Relaxed structures from a DFT study of interstitial Pt at the 90° Shockley partial in Si (Fd-3m)

They can include metastable forms and reference structures, such as a clean host or a free molecule. Learned potentials proposed many of the starting structures, and made any amorphous part.

The defect in the dipole's cell (PtSi576), relaxed in r2SCAN:
577
Lattice="18.8602 -18.9094 0.0129 21.0645 18.9094 -0.0214 0 0 15.3992" pbc="T T T"
Si 19.658 -16.15 0.013
Si 21.842 -15.35 0.017
Si 21.742 -12.994 0.012
Si 17.315 -12.184 0.013
Si 23.926 -12.168 0.011
Si 10.546 -9.851 0.012
Si 17.273 -9.823 0.01
Si 23.895 -9.829 0.007
Si 19.496 -9.045 0.01
Si 19.519 -6.687 0.01
Si 28.319 -5.964 0.019
Si 8.256 -5.884 0.01
Si 15.069 -5.894 0.004
Si 21.745 -5.902 0.007
Si 28.339 -3.63 0.023
Si 34.781 -3.592 0.014
Si 15.165 -3.528 0.004
Si 21.843 -3.543 0.007
Si 3.678 -2.76 0.02
Si 17.438 -2.755 0.004
Si 24.077 -2.76 -0.002
Si 17.735 -0.405 0.013
Si 1.086 0.395 0.026
Si 19.973 0.399 -0.004
Si 20.259 2.748 0.008
Si 7.347 2.789 0.001
Si 13.747 2.894 0.017
Si 22.51 3.541 0.009
Si 15.955 3.607 0.008
Si 29.372 5.808 0.033
Si 16.017 5.942 0.01
Si 22.618 5.9 0.007
Si 18.226 6.715 0.005
Si 24.864 6.672 0.01
Si 24.893 9.04 0.006
Si 11.644 9.062 -0.009
Si 18.245 9.062 0.008
Si 13.848 9.83 0.026
Si 27.128 9.823 0.017
Si 20.454 9.85 0
Si 20.418 12.206 -0.003
Si 27.101 12.2 0.002
Si 16.005 12.971 0.002
Si 22.628 12.993 -0.004
Si 22.533 15.352 -0.008
Si 18.095 16.135 -0.013
Si 30.542 -2.906 0.12
Si 3.351 -0.4 0.079
Si 7.632 0.426 0.071
Si 29.363 3.4 0.064
Si 13.82 12.164 0.058
Si 13.349 0.613 0.262
Si 31.023 -0.662 0.569
Si 11.136 0.616 1.254
Si 33.217 -0.546 1.548
Si 11.717 -3.425 1.806
Si 10.583 2.867 1.76
Si 16.352 -16.138 1.93
Si 18.549 -15.342 1.943
Si 18.431 -12.986 1.938
Si 25.029 -12.961 1.922
Si 13.923 -12.235 1.934
Si 20.636 -12.2 1.936
Si 13.906 -9.846 1.928
Si 20.596 -9.846 1.933
Si 27.187 -9.823 1.907
Si 16.144 -9.052 1.939
Si 22.801 -9.054 1.934
Si 29.405 -9.098 1.926
Si 9.429 -9.04 1.943
Si 29.395 -6.778 1.933
Si 16.168 -6.678 1.941
Si 22.818 -6.707 1.932
Si 9.433 -6.636 1.931
Si 18.414 -5.903 1.937
Si 25.029 -5.939 1.925
Si 11.685 -5.824 1.869
Si 25.099 -3.596 1.928
Si 4.831 -3.538 1.949
Si 18.514 -3.541 1.94
Si 20.764 -2.751 1.93
Si 14.054 -2.701 1.908
Si 27.516 -0.515 1.892
Si 21.041 -0.4 1.914
Si 23.313 0.385 1.865
Si 37.714 0.411 1.893
Si 23.621 2.734 1.921
Si 4.086 2.759 1.933
Si 16.968 2.756 1.937
Si 19.193 3.548 1.934
Si 25.918 3.479 1.921
Si 6.236 3.606 1.905
Si 33.14 3.558 1.888
Si 12.716 3.73 1.921
Si 19.297 5.904 1.93
Si 25.99 5.858 1.924
Si 32.723 5.883 1.916
Si 12.737 6.037 1.931
Si 14.951 6.741 1.935
Si 21.522 6.697 1.93
Si 8.346 6.765 1.862
Si 28.267 9.022 1.939
Si 14.952 9.069 1.945
Si 21.554 9.057 1.928
Si 23.78 9.843 1.927
Si 17.149 9.856 1.931
Si 17.109 12.201 1.93
Si 23.753 12.208 1.924
Si 19.304 12.99 1.922
Si 25.977 13.005 1.927
Si 19.205 15.34 1.912
Si 21.393 16.142 1.915
Si 21.083 18.501 1.922
Si 31.585 -6 2.017
Si 27.306 -2.85 1.956
Si 33.701 -2.82 1.953
Si 7.055 -2.708 1.956
Si 14.528 -0.373 2.009
Si 4.481 0.411 2
Si 16.745 0.402 1.961
Si 28.253 6.62 1.963
Si 31.545 -3.672 2.076
Si 6.794 -0.341 2.107
Si 30.252 2.488 2.077
Si 29.704 0.225 2.291
Pt 32.386 1.487 2.595
Si 11.234 -0.343 3.461
Si 9.475 3.682 3.695
Si 26.088 -9.077 3.84
Si 12.777 -9.031 3.846
Si 12.791 -6.631 3.824
Si 10.656 -2.649 3.753
Si 24.273 -0.413 3.833
Si 36.576 -0.411 3.76
Si 1.104 0.403 3.844
Si 26.487 0.352 3.788
Si 34.285 0.386 3.795
Si 13.689 2.782 3.827
Si 22.523 3.538 3.847
Si 22.629 5.902 3.849
Si 9.454 6.006 3.764
Si 24.877 6.678 3.846
Si 24.91 9.055 3.847
Si 20.409 12.196 3.848
Si 27.144 12.248 3.847
Si 22.617 12.983 3.846
Si 22.515 15.34 3.84
Si 18.099 16.149 3.832
Si 19.664 -16.146 3.87
Si 21.847 -15.343 3.87
Si 15.084 -12.998 3.86
Si 21.74 -12.993 3.862
Si 17.303 -12.201 3.862
Si 23.931 -12.198 3.857
Si 10.545 -9.867 3.865
Si 23.89 -9.856 3.856
Si 17.27 -9.839 3.86
Si 19.493 -9.056 3.859
Si 26.085 -6.752 3.851
Si 19.518 -6.698 3.858
Si 28.3 -6.054 3.857
Si 15.052 -5.868 3.864
Si 21.74 -5.907 3.857
Si 8.319 -5.804 3.864
Si 28.309 -3.75 3.869
Si 21.836 -3.552 3.854
Si 34.795 -3.584 3.879
Si 15.124 -3.491 3.869
Si 8.308 -3.389 3.854
Si 3.652 -2.769 3.864
Si 24.06 -2.768 3.851
Si 17.417 -2.742 3.866
Si 3.335 -0.409 3.869
Si 17.719 -0.392 3.921
Si 13.43 0.425 3.9
Si 19.99 0.397 3.872
Si 20.271 2.749 3.856
Si 26.959 2.685 3.897
Si 34.088 2.793 3.938
Si 7.302 2.891 3.856
Si 36.306 3.549 3.862
Si 15.904 3.555 3.857
Si 29.354 5.8 3.914
Si 15.994 5.907 3.859
Si 31.601 6.638 3.872
Si 18.208 6.692 3.853
Si 11.646 6.772 3.852
Si 18.234 9.044 3.851
Si 11.639 9.092 3.858
Si 13.855 9.821 3.876
Si 20.443 9.84 3.852
Si 27.15 9.855 3.855
Si 13.835 12.145 3.905
Si 16.008 12.976 3.859
Si 30.443 -2.886 4.026
Si 29.289 3.394 4.001
Si 7.706 0.6 4.123
Si 29.883 -0.644 4.528
Si 9.909 0.606 5.123
Si 27.677 -0.632 5.53
Si 10.452 2.849 5.626
Si 11.707 -3.435 5.738
Si 37.694 0.396 5.7
Si 8.361 6.744 5.714
Si 21.101 18.506 5.739
Si 16.356 -16.152 5.807
Si 18.55 -15.352 5.806
Si 18.424 -12.994 5.791
Si 25.028 -12.947 5.796
Si 13.95 -12.198 5.785
Si 20.631 -12.206 5.789
Si 20.59 -9.851 5.787
Si 13.919 -9.825 5.771
Si 27.195 -9.833 5.76
Si 22.797 -9.062 5.78
Si 29.4 -9.071 5.795
Si 9.426 -9.045 5.792
Si 16.153 -9.043 5.782
Si 29.394 -6.751 5.803
Si 16.178 -6.677 5.779
Si 22.811 -6.717 5.782
Si 9.43 -6.645 5.786
Si 25.021 -5.951 5.776
Si 31.598 -6.008 5.843
Si 18.422 -5.904 5.782
Si 11.678 -5.832 5.763
Si 4.816 -3.555 5.78
Si 25.073 -3.618 5.78
Si 18.524 -3.546 5.781
Si 27.281 -2.911 5.773
Si 20.771 -2.752 5.781
Si 33.693 -2.796 5.799
Si 7.024 -2.711 5.77
Si 14.014 -2.694 5.818
Si 21.049 -0.403 5.795
Si 33.412 -0.434 5.768
Si 4.32 0.405 5.82
Si 16.586 0.408 5.845
Si 23.284 0.399 5.778
Si 23.585 2.748 5.789
Si 4.09 2.77 5.782
Si 16.955 2.75 5.784
Si 19.189 3.541 5.778
Si 25.855 3.52 5.795
Si 6.245 3.627 5.8
Si 12.663 3.583 5.753
Si 32.862 3.556 5.823
Si 12.706 5.928 5.761
Si 19.295 5.901 5.778
Si 25.97 5.886 5.783
Si 32.785 5.914 5.797
Si 14.917 6.698 5.783
Si 21.524 6.688 5.775
Si 28.229 6.654 5.809
Si 14.936 9.038 5.797
Si 21.554 9.049 5.774
Si 28.257 9.042 5.787
Si 17.141 9.825 5.775
Si 23.78 9.831 5.773
Si 17.112 12.17 5.77
Si 23.748 12.196 5.769
Si 19.3 12.991 5.77
Si 25.969 12.989 5.77
Si 19.207 15.349 5.763
Si 21.398 16.144 5.765
Si 31.569 -3.687 5.893
Si 6.528 -0.376 5.882
Si 14.264 -0.334 5.946
Si 30.645 2.68 5.887
Si 31.218 0.368 6.158
Si 9.815 -0.375 7.308
Si 26.762 0.326 7.537
Si 10.405 -2.683 7.596
Si 24.441 -0.413 7.64
Si 34.516 0.378 7.636
Si 9.473 3.674 7.585
Si 9.446 5.995 7.64
Si 19.67 -16.149 7.726
Si 21.852 -15.347 7.723
Si 15.08 -12.992 7.714
Si 21.747 -12.991 7.713
Si 17.301 -12.199 7.716
Si 23.93 -12.162 7.712
Si 10.545 -9.851 7.723
Si 17.265 -9.834 7.712
Si 23.901 -9.821 7.708
Si 19.49 -9.051 7.711
Si 12.785 -9.049 7.698
Si 26.108 -9.042 7.685
Si 12.812 -6.664 7.675
Si 19.516 -6.691 7.711
Si 26.124 -6.703 7.7
Si 8.255 -5.883 7.71
Si 15.067 -5.894 7.705
Si 21.743 -5.902 7.708
Si 28.337 -5.938 7.722
Si 28.376 -3.594 7.73
Si 34.801 -3.633 7.695
Si 8.182 -3.511 7.697
Si 15.163 -3.528 7.704
Si 21.844 -3.544 7.709
Si 3.677 -2.761 7.719
Si 17.435 -2.754 7.705
Si 24.077 -2.756 7.701
Si 17.732 -0.405 7.715
Si 36.724 -0.409 7.662
Si 1.085 0.395 7.727
Si 19.968 0.4 7.699
Si 20.254 2.75 7.711
Si 27.025 2.688 7.67
Si 34.024 2.717 7.727
Si 7.35 2.788 7.698
Si 13.747 2.894 7.715
Si 29.339 3.429 7.747
Si 22.503 3.543 7.714
Si 15.956 3.606 7.707
Si 36.239 3.553 7.701
Si 29.363 5.828 7.724
Si 16.017 5.941 7.708
Si 22.616 5.901 7.707
Si 11.65 6.737 7.682
Si 18.226 6.715 7.703
Si 24.862 6.674 7.71
Si 31.603 6.663 7.712
Si 24.891 9.041 7.705
Si 11.645 9.058 7.69
Si 18.245 9.063 7.704
Si 13.85 9.823 7.724
Si 27.127 9.823 7.715
Si 20.454 9.85 7.699
Si 20.417 12.206 7.695
Si 27.101 12.2 7.701
Si 16.017 12.942 7.693
Si 22.628 12.992 7.695
Si 22.532 15.351 7.692
Si 18.097 16.135 7.689
Si 30.589 -2.857 7.849
Si 3.35 -0.402 7.778
Si 7.632 0.425 7.77
Si 13.824 12.154 7.756
Si 13.348 0.613 7.961
Si 31.124 -0.61 8.347
Si 11.136 0.615 8.953
Si 33.323 -0.603 9.372
Si 11.716 -3.423 9.505
Si 10.583 2.866 9.459
Si 16.338 -16.143 9.635
Si 18.54 -15.343 9.641
Si 18.432 -12.987 9.636
Si 25.031 -12.961 9.621
Si 13.901 -12.252 9.636
Si 20.638 -12.196 9.635
Si 13.894 -9.859 9.629
Si 20.601 -9.841 9.632
Si 27.189 -9.823 9.606
Si 16.134 -9.06 9.638
Si 29.407 -9.1 9.625
Si 9.427 -9.032 9.647
Si 22.808 -9.043 9.633
Si 29.398 -6.782 9.631
Si 16.164 -6.684 9.64
Si 22.832 -6.693 9.631
Si 9.431 -6.631 9.632
Si 18.41 -5.906 9.637
Si 25.046 -5.912 9.624
Si 11.684 -5.821 9.569
Si 25.132 -3.56 9.626
Si 4.831 -3.539 9.648
Si 18.511 -3.542 9.64
Si 33.739 -2.892 9.636
Si 20.761 -2.751 9.63
Si 14.052 -2.699 9.608
Si 21.04 -0.399 9.615
Si 27.597 -0.432 9.579
Si 23.312 0.388 9.566
Si 37.715 0.404 9.609
Si 23.621 2.737 9.622
Si 4.1 2.759 9.631
Si 16.966 2.758 9.639
Si 32.737 3.392 9.635
Si 25.919 3.484 9.622
Si 6.245 3.607 9.603
Si 19.19 3.551 9.638
Si 12.716 3.728 9.621
Si 32.723 5.807 9.623
Si 19.296 5.907 9.632
Si 25.989 5.862 9.625
Si 12.738 6.035 9.63
Si 14.953 6.737 9.634
Si 21.522 6.698 9.631
Si 8.348 6.765 9.561
Si 28.266 9.027 9.64
Si 14.955 9.063 9.644
Si 21.553 9.058 9.628
Si 23.779 9.842 9.628
Si 17.152 9.85 9.632
Si 17.113 12.193 9.632
Si 23.752 12.207 9.624
Si 19.306 12.989 9.623
Si 25.977 13.003 9.627
Si 19.205 15.34 9.614
Si 21.392 16.141 9.616
Si 21.085 18.501 9.624
Si 31.59 -6.015 9.717
Si 27.349 -2.79 9.655
Si 7.054 -2.708 9.655
Si 14.527 -0.372 9.709
Si 4.484 0.41 9.698
Si 16.743 0.404 9.662
Si 30.386 2.644 9.734
Si 28.251 6.627 9.663
Si 31.567 -3.691 9.781
Si 6.795 -0.342 9.805
Si 29.795 0.337 10.004
Si 11.233 -0.342 11.161
Si 34.248 0.341 11.372
Si 9.476 3.68 11.395
Si 26.091 -9.073 11.537
Si 12.776 -9.027 11.545
Si 26.089 -6.747 11.548
Si 12.79 -6.628 11.523
Si 21.84 -3.55 11.55
Si 24.065 -2.761 11.545
Si 10.655 -2.648 11.453
Si 24.289 -0.407 11.525
Si 36.564 -0.413 11.476
Si 1.111 0.402 11.542
Si 26.509 0.364 11.479
Si 33.999 2.71 11.522
Si 13.687 2.783 11.528
Si 22.526 3.538 11.549
Si 36.226 3.536 11.527
Si 9.455 6.004 11.463
Si 24.879 6.677 11.549
Si 24.91 9.054 11.548
Si 20.409 12.195 11.549
Si 27.144 12.247 11.548
Si 22.617 12.982 11.547
Si 22.515 15.339 11.54
Si 18.099 16.148 11.537
Si 19.68 -16.146 11.553
Si 21.858 -15.341 11.561
Si 15.074 -13.007 11.553
Si 21.744 -12.991 11.559
Si 17.297 -12.21 11.558
Si 23.934 -12.195 11.555
Si 10.547 -9.864 11.563
Si 23.893 -9.853 11.554
Si 17.266 -9.846 11.557
Si 19.49 -9.059 11.556
Si 19.518 -6.7 11.555
Si 28.304 -6.047 11.551
Si 15.052 -5.867 11.562
Si 21.742 -5.905 11.554
Si 8.317 -5.8 11.564
Si 28.321 -3.741 11.558
Si 34.805 -3.605 11.59
Si 15.123 -3.491 11.569
Si 8.307 -3.387 11.554
Si 3.653 -2.771 11.564
Si 17.415 -2.741 11.566
Si 3.34 -0.41 11.568
Si 17.718 -0.392 11.621
Si 13.429 0.426 11.601
Si 19.989 0.398 11.572
Si 20.272 2.75 11.557
Si 26.991 2.692 11.585
Si 7.305 2.89 11.556
Si 15.902 3.556 11.559
Si 29.36 5.819 11.618
Si 15.994 5.908 11.561
Si 22.63 5.902 11.55
Si 31.609 6.642 11.554
Si 18.207 6.695 11.557
Si 11.646 6.769 11.551
Si 18.233 9.046 11.557
Si 11.64 9.088 11.557
Si 13.857 9.811 11.575
Si 20.443 9.839 11.554
Si 27.15 9.853 11.559
Si 13.839 12.132 11.604
Si 16.013 12.962 11.566
Si 30.455 -2.878 11.712
Si 29.333 3.421 11.686
Si 7.706 0.599 11.822
Si 29.894 -0.626 12.199
Si 9.909 0.606 12.824
Si 27.689 -0.628 13.222
Si 10.451 2.849 13.328
Si 16.367 -16.15 13.446
Si 11.707 -3.434 13.438
Si 33.404 -0.42 13.398
Si 37.706 0.394 13.393
Si 8.36 6.743 13.412
Si 21.108 18.507 13.437
Si 18.558 -15.349 13.471
Si 18.427 -12.992 13.484
Si 25.027 -12.948 13.494
Si 13.951 -12.197 13.476
Si 20.633 -12.204 13.485
Si 13.918 -9.823 13.467
Si 20.591 -9.85 13.483
Si 27.194 -9.835 13.457
Si 22.798 -9.061 13.477
Si 29.399 -9.072 13.491
Si 9.426 -9.041 13.486
Si 16.154 -9.043 13.479
Si 29.391 -6.753 13.498
Si 16.179 -6.677 13.476
Si 22.812 -6.716 13.479
Si 9.43 -6.642 13.484
Si 31.598 -6.014 13.534
Si 18.423 -5.904 13.479
Si 25.021 -5.95 13.472
Si 11.678 -5.83 13.462
Si 4.816 -3.555 13.48
Si 25.074 -3.615 13.472
Si 18.526 -3.546 13.477
Si 27.282 -2.91 13.46
Si 20.774 -2.751 13.477
Si 33.687 -2.783 13.493
Si 7.024 -2.71 13.471
Si 14.014 -2.694 13.517
Si 21.055 -0.402 13.489
Si 4.321 0.405 13.52
Si 16.586 0.409 13.545
Si 23.293 0.399 13.471
Si 23.602 2.748 13.485
Si 4.09 2.77 13.48
Si 16.955 2.75 13.485
Si 19.19 3.541 13.478
Si 25.881 3.515 13.493
Si 32.878 3.525 13.472
Si 6.245 3.627 13.499
Si 12.662 3.584 13.455
Si 12.706 5.929 13.462
Si 19.295 5.901 13.479
Si 25.976 5.883 13.485
Si 32.792 5.895 13.469
Si 28.235 6.649 13.519
Si 14.917 6.698 13.485
Si 21.524 6.687 13.476
Si 14.936 9.038 13.5
Si 21.554 9.048 13.475
Si 28.26 9.04 13.492
Si 17.139 9.83 13.483
Si 23.78 9.83 13.474
Si 17.109 12.176 13.484
Si 23.748 12.196 13.469
Si 19.3 12.99 13.472
Si 25.97 12.99 13.471
Si 19.208 15.346 13.464
Si 21.399 16.144 13.466
Si 31.567 -3.696 13.579
Si 6.528 -0.375 13.583
Si 14.264 -0.333 13.646
Si 30.656 2.677 13.592
Si 31.211 0.364 13.832
Si 9.815 -0.375 15.009
Si 26.765 0.313 15.24
Si 10.406 -2.683 15.296
Si 24.442 -0.416 15.336
Si 36.727 -0.413 15.347
Si 34.528 0.392 15.266
Si 34.164 2.758 15.319
Si 36.341 3.584 15.349
Si 9.47 3.675 15.287
Si 9.445 5.997 15.34
Si 15.098 -12.971 15.403
Si 26.101 -9.054 15.383
Si 12.787 -9.049 15.395
Si 12.813 -6.664 15.373
Si 26.11 -6.72 15.398
Si 8.182 -3.511 15.398
Si 27.04 2.677 15.378
Si 11.649 6.74 15.382
Si 31.604 6.663 15.383
